First-principles data

bare ruthenium(0001), dicarbonyl(cyclopentadienyl)cobalt adsorbed, supercell area of 1.01 nm² by optB88-vdW//r²SCAN+rVV10 (remark: not checked against measurements) → non-dissociative adsorption energy (negative if bound) -3.14 eV
amorphous SiO2 surface with an OH density of 4.1 nm⁻², bis(ethylcyclopentadienyl)ruthenium adsorbed on a full inhibitor layer of trimethoxy(propyl)silane (bound by Si(nPr)(OMe)3 + H* → SiC5H13O2* + CH4O; 2.8 per nm²), less one molecule per cell,, supercell area of 1.45 nm² by transition-state theory on optB88-vdW//r²SCAN+rVV10 (remark: not checked against measurements; one patch of a glass that a learned potential made; the slab has a lower form; with estimated vibrations) → molecular desorption activation energy from the local Arrhenius slope at 250 °C 0.99 eV, log10 of the molecular desorption rate constant in s⁻¹ at 150 °C 6.4, log10 of the molecular desorption rate constant in s⁻¹ at 250 °C 8.7, log10 of the molecular desorption rate constant in s⁻¹ at 350 °C 10.2
H-terminated Si(100)-(2×1) with one H per dimer atom, reaction Si-H* + AlMe2Cl → Si-AlMeCl* + CH4 (ligand exchange on a hydrogen-ended surface), simulation cell of area 1.18 nm² by transition-state theory on HSE06-D3(BJ)//r²SCAN+rVV10 with a ωB97M-V cluster correction (remark: not checked against measurements) → log10(k_f/s⁻¹) at 300 °C starting from the adsorbed pre-reaction complex -0.9, log10(k_f/s⁻¹) at 400 °C starting from the adsorbed pre-reaction complex 1.0
(111) face of bare nickel, ordered monolayer of the thiol C4H10S (R-SH → RS* + ½ H2, R = butyl), grafting density 4.81 molecules/nm², 1 per simulation cell by rev-vdW-DF2 (remark: this kind of calculation missed its lab check; such changes were mostly too negative) → ΔΦ -1.67 eV
a-Si3N4 with an areal density of 4.3 per nm² for NH2 and 4.3 per nm² for NH, MoO2Cl2 adsorbed on a full inhibitor layer of dichlorodimethylsilane (bound by SiMe2Cl2 + H* → SiC2H6Cl* + HCl; 2.6 per nm²), less one molecule per cell,, supercell area of 1.16 nm² by transition-state theory on r²SCAN+rVV10 (remark: not checked against measurements; one patch of a glass that a learned potential made; the slab has a lower form; with estimated vibrations) → molecular desorption activation energy from the local Arrhenius slope at 400 °C 1.13 eV, log10 of the pre-exponential for desorption of the adsorbed molecule without reaction, in s⁻¹, at 400 °C 17.3, log10 of the molecular desorption rate constant in s⁻¹ at 250 °C 6.3, log10 of the molecular desorption rate constant in s⁻¹ at 400 °C 8.8, log10 of the molecular desorption rate constant in s⁻¹ at 550 °C 10.3
reaction between adsorbed Ti(N(CH3)2)(NH) and adsorbed atomic hydrogen giving adsorbed Ti(NH) and HN(CH3)2 on the (100) surface of TiN terminated by nitrogen and titanium by harmonic transition-state theory on RPBE//rev-vdW-DF2 (remark: the saddle is only one stage's, and another may be higher; DFT didn't follow the whole path) → log10 of the forward rate constant in s⁻¹ at 200 °C, per site at unit coverages -0.7, log10 of the forward rate constant in s⁻¹ at 300 °C, per site at unit coverages 1.8, log10 of the forward rate constant in s⁻¹ at 400 °C, per site at unit coverages 3.5, log10 of the reverse rate coefficient in s⁻¹ per surface site at 300 °C, for unit coverages of the reacting species 10.0
amorphous In-Zn oxide (In:Zn = 2:1), O atom (neighbours Zn at 1.97 Å (which has 4 O), In at 2.16 Å (7 O), In at 2.18 Å (5 O), In at 2.21 Å (5 O); 2.51 Å from the defect) at interstitial H (charge -1; as H on metal; nearest metals In at 1.9 Å, In at 1.9 Å, In at 3.0 Å, In at 3.1 Å and In at 3.4 Å) by LAK ΔSCF on r²SCAN geometries (remark: not checked against measurements; a learned potential made the glass; the structure isn't a minimum in HSE06; usually not the lowest form at this charge; without the cell's charged background, about 0.2 eV higher per unit of positive charge) → ΔBE(O 1s) relative to the O mean in the defect-free film -0.60 eV
amorphous Al2O3 surface with an OH density of 7.2 nm⁻², reaction [C4H10O3P]* + Mo(cht)(CO)3 → [C4H10O3P]Mo(cht)(CO)2* + CO (Mo(cht)(CO)3 = tricarbonyl(cycloheptatriene)molybdenum) at a full inhibitor layer of butylphosphonic acid (bound by BuPO3H2 + OH* → PC4H10O3* + H2O; 5.4 per nm²), supercell area of 1.11 nm² by rev-vdW-DF2//r²SCAN+rVV10 (remark: not checked against measurements; one patch of a glass that a learned potential made; the reference layer relaxed to a lower form; the slab has a lower form) → final-state energy with products adsorbed, relative to reactants at infinite separation 2.08 eV, reaction energy to the fully separated products, referenced to the separated reactants 2.09 eV
the aqueous cleavage of the Si-Si bond of SiH2(OH)-SiH(SiH3)2 (a cluster model of silicon) by HF, 3 further explicit waters, etchant at 1 mol/L, associative path by B3LYP-D4/C-PCM (remark: this method missed its lab check) → Gibbs free energy increase at 25 °C between the two points that define the ωB97M-V barrier 87.4 kJ/mol
bond cleavage in Ta(NH3)F2* yielding Ta(NH2)F2* + H* on ε-TaN(10-11) terminated by N atoms by RPBE//rev-vdW-DF2 → forward barrier E_a,fwd, referenced to the adsorbed reactant 0.81 eV
Mo(NH3)(CO)2* → Mo(NH2)(CO)2* + H* on the Mo/N-terminated β-Mo2N(001) surface by harmonic transition-state theory on RPBE//rev-vdW-DF2 (remark: the surface itself rearranges) → decadic logarithm of the forward rate coefficient in s⁻¹ at 200 °C 0.4, decadic logarithm of the forward rate coefficient in s⁻¹ at 300 °C 2.3, decadic logarithm of the forward rate coefficient in s⁻¹ at 400 °C 3.6, log10 of the reverse rate coefficient in s⁻¹ per surface site at 300 °C, for unit coverages of the reacting species -3.6
a-InGaZnO (In:Ga:Zn = 4:1:1), O atom (bonded to 1 In, 1 Ga and 1 Zn at 1.83 to 2.14 Å), pristine, quenched model 4 by LAK on r²SCAN geometries (remark: such values missed their lab check; a learned potential made the glass) → ¹⁷O NMR quadrupolar coupling parameter C_Q 4.64 MHz
two-atom system of uncharged Rb and Nb in free space, lowest electronic state found, interaction energy divided by the bare nuclear Coulomb repulsion by scalar-relativistic r²SCAN (remark: not checked against measurements) → Coulomb screening function at an internuclear distance of 0.7 Å 0.0240, Coulomb screening function at an internuclear distance of 0.8 Å 0.0173, Coulomb screening function at an internuclear distance of 0.9 Å 0.0126, Coulomb screening function at an internuclear distance of 1 Å 0.00921, Coulomb screening function at an internuclear distance of 1.1 Å 0.00673, Coulomb screening function at an internuclear distance of 1.2 Å 0.00491
the reaction cyclo[CH2CH2CH2CH2CH]* → cyclo[CH2CH2CH2CHCH]* + H* on Si-terminated HfSi(210) (axes b < c < a) by optB88-vdW//rev-vdW-DF2 (remark: not checked against measurements) → energy of reaction with all species adsorbed separately -0.03 eV
gaseous BiF5, name: bismuth pentafluoride by r²SCAN-D4//ωB97X-D3(BJ) (remark: not checked against measurements; an electronic state is unsure) → vertical ionisation energy (VIE) 13.93 eV
InGaZnO4 in the amorphous phase, In atom (bonded to 6 O; 3.17 Å from the defect) at interstitial H (charge -1; as H on metal; nearest metals Zn at 1.8 Å, In at 2.0 Å, Ga at 2.8 Å, Ga at 3.1 Å and In at 3.2 Å) by LAK on r²SCAN geometries (remark: such values missed their lab check, which had only other elements; a learned potential made the glass; usually not the lowest form at this charge) → C_Q(¹¹⁵In) -258 MHz
a-Si:H with 10 at.% H (H12Si108 model), one N2 molecule, at rest in the deepest energy well of a single cell, centered 2.35 Å from the closest atom of the undisturbed matrix, with a closest contact of 2.35 Å between N and H by r²SCAN+rVV10 (remark: a learned potential made the glass; for the intact gas, which may also react with the glass) → highest harmonic vibrational wavenumber of the guest in the rigid glass 2450 cm^-1, 2nd highest harmonic vibrational wavenumber of the guest in the rigid glass 170 cm^-1, 3rd highest harmonic frequency of the guest (host atoms fixed) 150 cm^-1, 4th highest harmonic vibrational wavenumber of the guest in the rigid glass 110 cm^-1, 5th highest harmonic vibrational wavenumber of the guest in the rigid glass 100 cm^-1, 6th highest harmonic vibrational wavenumber of the guest in the rigid glass 60 cm^-1
hydroxylated m-ZrO2(-111) with 4.5 bridging OH/nm², reaction Hf(NO3)4 → Hf(NO3)3* + NO3*, cell footprint 1.33 nm², gas pressure set to 10 Pa by transition-state theory on HSE06-D3(BJ)//r²SCAN+rVV10 (remark: r2SCAN+rVV10 missed its lab check on sticking probabilities; a higher saddle may lie on the way; includes a rearrangement of the surface; the adsorbed molecule has a nearly broken bond; the product can fall back, so it assumes a further step that takes 1 s) → log10 of net reaction events per site per second at 150 °C, disregarding competing reactions -1.9, log10 of net reaction events per site per second at 250 °C, disregarding competing reactions -1.4, log10 of net reaction events per site per second at 350 °C, disregarding competing reactions -1.1, log10 of net reaction events per site per second at 450 °C, disregarding competing reactions -0.9
bixbyite indium oxide (space group Ia-3, no. 206), nitrogen-nitrogen pair (N(O)–N(O)), charge +1, spin 1/2, about C2 symmetry, nucleus: O with 4 In at 2.12 to 2.27 Å, 3.28 Å from the atom with the most spin, mean of 2 alike by HSE → ¹⁷O A-tensor eigenvalue of smallest magnitude -7.00 MHz, oxygen-17 hyperfine interaction tensor eigenvalue with the middle absolute value -7.16 MHz, largest-magnitude principal value of the ¹⁷O hyperfine tensor -15.2 MHz, core-polarization contribution to the ¹⁷O isotropic hyperfine coupling constant 2.02 MHz
amorphous HfO2 layer between (001)-oriented TiN electrodes with an additional 5.2 oxygen atoms per square nanometre, Hf atom (bonded to 7 O at 2.02 to 2.32 Å; 3.1 Å from the defect's centre; 3.1 Å into the amorphous HfO2 from the electrode's outer plane) at Al on N's site (0.7 Å outside the electrode's outer plane) in a stack by r²SCAN ΔSCF (remark: atoms' shifts narrowly missed their lab check; one small model of the interface; the stack has a lower, rebuilt form; includes a wider rearrangement of the stack; atoms move off their sites; the shift's zero is unsure by a few tenths of an eV; the frozen core made Hf's shifts 21% too large in test molecules) → Hf 4f binding energy shift with respect to the average in defect-free amorphous HfO2 at 3–5.5 Å from the metal 0.21 eV
CpH adsorbed on Rh(211) by detailed balance with unit sticking on rev-vdW-DF2 (remark: this method missed its lab check on binding energies) → log10(k_des/s⁻¹) at 200 °C -11.1, log10(k_des/s⁻¹) at 300 °C -6.1, log10(k_des/s⁻¹) at 400 °C -2.6
o-hafnium oxide (space group Pca2_1, no. 29), silicon-fluorine pair (Si(Hf)–F(O)), ground-state configuration in each charge state by r²SCAN (remark: not checked against measurements) → lowest diagonal component of the elastic dipole tensor in its principal axes, for charge state +1 and a Fermi level at the valence band edge (positive if it swells the crystal) -0.6 eV, middle eigenvalue of the elastic dipole tensor, charge state +1, E_F at the valence band maximum (positive for lattice expansion) 9.2 eV, highest elastic dipole principal value for the defect with charge +1, Fermi level at the top of the valence band (expansion positive) 9.6 eV
4H-SiC(0001) with each outermost Si capped by one OH, C atom (in C8H25HfN4; bonded to 3 H and N; one of 8 alike) of reacted Hf(NMe2)4 (turned into C8H25HfN4 (with H from the slab, on O)), 1.02 nm⁻² coverage by HSE06 ΔSCF on r²SCAN+rVV10 geometries (remark: its lab check passed, but had no case like this; an idealized termination; other products may be lower) → C 1s XPS binding energy referred to the vacuum level of the surface before adsorption and calibrated to a single measured peak 290.55 eV, C 1s chemical shift referenced to the substrate's own C 1s line 2.70 eV
O vacancy near the interface of a HfO2 and SiO2 bilayer on Si(110), HfO2 outermost, amorphous HfO2 side of the first SiO2/HfO2 boundary, interface 2, depth 3.5 Å, site coordinated to 3 Hf by HSE (remark: one site in one model; the defect moves or rebonds away from this site) → net spin magnetic moment in charge state +1 1 μ_B, d(Hf–Hf), shortest across the vacancy in the +1 charge state 3.19 Å, largest Hirshfeld-projected spin on any one atom, an Hf atom, charge state +1 0.35 μ_B
clean (111) surface of aluminum, Cl atom (in Cl2MoO2; bonded to Mo, and to Al of the surface) of reacted MoO2Cl2 (split into ClMo (on Al), 2 × O (on Al) and Cl (on Al)), 0.91 nm⁻² coverage by r²SCAN+rVV10 (remark: other products may be lower) → bonded Cl–Mo distance 2.94 Å, length of the Cl-Al bond to the substrate 2.18 Å, vertical distance above the highest heavy atom of the adsorbate-free surface 3.4 Å
orthorhombic (Pca2_1) Hf0.5Zr0.5O2(001) ferroelectric capacitor with B-terminated ZrB2(0001) electrodes at zero bias, monodomain ordered-alloy ferroelectric 8 cation layers thick, AlB2-type ZrB2 constrained to its in-plane lattice, abrupt interfaces, polarization with respect to Fm-3m fluorite by HSE06 band edges on the r²SCAN+rVV10 line-up (remark: this method missed its lab check) → conduction-band offset from the electrode Fermi level (P away from the interface) 2.39 eV, Schottky barrier for electrons Φ_Bn (P toward the contact) 2.78 eV, Schottky barrier for holes Φ_Bp (P away from the contact) 3.42 eV, hole barrier Φ_h at the interface with positive bound polarization charge 3.03 eV
(Y + F)-doped rutile TiO2 (16-f.u. cell, 1 Ti replaced with Y, 1 O replaced with F), lowest-energy configuration in the search, zero-stress geometry, symmetry Cm, a ≤ b along the parent rutile axes by PBEsol on r²SCAN+rVV10 geometries (remark: not checked against measurements; the rutile cell can't hold a distortion that may lower it) → avg. O Born effective charge (BEC, aa component) -3.00 e, bb component of the Born effective charge tensor averaged over O sites -3.00 e, average dynamical effective charge of oxygen in the c direction -3.66 e, avg. F Born effective charge (BEC, aa component) -1.71 e, bb component of the Born effective charge tensor averaged over F sites -1.71 e, average dynamical effective charge of fluorine in the c direction -1.79 e
a-InGaZnO (In:Ga:Zn = 1:1:2), O atom (bonded to 1 Ga and 2 Zn at 1.84 to 1.95 Å), pristine, quenched model 2 by HSE06 on r²SCAN geometries (remark: such values missed their lab check; a learned potential made the glass) → ¹⁷O NMR quadrupolar coupling parameter C_Q 3.82 MHz
the gas-phase dissociative electron attachment e⁻ + ZnF(acac) → Zn(acac)⁻ + F, acac: acetylacetonato by B2GP-PLYP-D3(BJ)//ωB97X-D3(BJ) (remark: not checked against measurements) → thermochemical threshold at 0 K 3.97 eV
the gas-phase reaction Al(iPr-amd)(CH3)2 → Al(CH3)3 + CH3CH(CH3)NCNCH(CH3)CH3, iPr-amd: N,N'-diisopropylacetamidinate by CCSD(T)//PBE0-D3(BJ) (remark: the same calculation in ωB97M-V missed its lab check on main-group barriers; the saddle lies below the separated products; a bond opens before this saddle, over an unknown barrier) → ΔH‡(298 K), single step 252.2 kJ/mol
gas-phase dissociative ionization e⁻ + AlCl3(thf) → AlCl3 + THF⁺ + 2 e⁻, thf: tetrahydrofuran by PBE0-D3(BJ)//ωB97X-D3(BJ) (remark: not checked against measurements) → thermochemical threshold at 0 K 10.61 eV
wurtzite Ga0.75Sc0.25N with 2.08% In on the cation sublattice, zero external stress, single Ga35Sc12InN48 SQS cell, concerted ferroelectric switching via layered hexagonal geometry by r²SCAN (remark: the same calculation in r2SCAN+rVV10 missed its lab check; real films switch at far lower fields) → intrinsic E_c from the steepest slope of the path (forward) 26.7 MV/cm, E_c (intrinsic, max. path slope, backward) 26.3 MV/cm